PET-OMat-S (machine-learned potential) gives ZrTiCoIn (space group P4mm, #99) an elastic constant C44 of 15.31 GPa, a Poisson's ratio (Hill average) of 0.395, a longitudinal speed of sound in a polycrystal of 4.491 km/s, a transverse speed of sound in a polycrystal of 1.868 km/s and an elastic Debye temperature of 241.3 K.
r2SCAN meta-GGA predicts that TaIr₃Ga₂ (space group P4/mmm, #123) (external pressure of 5 GPa) has an elastic constant C44 of 139.2 GPa, a Poisson's ratio (Hill average) of 0.308, a longitudinal speed of sound in a polycrystal of 5.139 km/s, a transverse speed of sound in a polycrystal of 2.706 km/s and an elastic Debye temperature of 372.1 K.
r2SCAN meta-GGA predicts that CsCl-type MnV has an elastic constant C44 of 102.2 GPa, a Poisson's ratio (Hill average) of 0.278, a longitudinal speed of sound in a polycrystal of 7.655 km/s, a transverse speed of sound in a polycrystal of 4.247 km/s and an elastic Debye temperature of 621.3 K.
SevenNet-0 (machine-learned potential) gives PbBiPO₆ (space group P312, #149) an elastic constant C44 of 34.59 GPa, a Poisson's ratio (Hill average) of 0.347, a longitudinal speed of sound in a polycrystal of 4.684 km/s, a transverse speed of sound in a polycrystal of 2.266 km/s and an elastic Debye temperature of 313.8 K.
HSE06 hybrid DFT gives VTaMoIr (space group F4̄3m, #216) an elastic constant C44 of 107.7 GPa, a Poisson's ratio (Hill average) of 0.310, a longitudinal speed of sound in a polycrystal of 5.523 km/s, a transverse speed of sound in a polycrystal of 2.900 km/s and an elastic Debye temperature of 391.8 K.
PET-MAD-S 1.6 (machine-learned potential) gives Al4GaP5 (space group I-4) (on the lattice of Al4GaAs5) an elastic constant C44 of 53.24 GPa, a Poisson's ratio (Hill average) of 0.172, a longitudinal speed of sound in a polycrystal of 6.739 km/s, a transverse speed of sound in a polycrystal of 4.239 km/s and an elastic Debye temperature of 489.2 K.
MACE-MPA-0 (machine-learned potential) gives RuCoNi2Si8 (space group R-3m) an elastic constant C44 of 44.98 GPa, a Poisson's ratio (Hill average) of 0.392, a longitudinal speed of sound in a polycrystal of 6.595 km/s, a transverse speed of sound in a polycrystal of 2.779 km/s and an elastic Debye temperature of 390.8 K.
PET-MAD-S 1.6 (machine-learned potential) predicts that Sn3As2Se6 (space group P-3) has an elastic constant C44 of 20.58 GPa, a Poisson's ratio (Hill average) of 0.326, a longitudinal speed of sound in a polycrystal of 3.120 km/s, a transverse speed of sound in a polycrystal of 1.585 km/s and an elastic Debye temperature of 173.5 K.